Task: estimate the RPBE at r2SCAN's lattice result for the (N_O–H_i) defect complex in ferroelectric orthorhombic hafnium dioxide (C1-symmetric defect at the 3-fold O site, q = +2).
Answer: distance H···O (to the nearest acceptor that the defect's H faces) 2.154 Å and bond length N-H (at the defect) 1.023 Å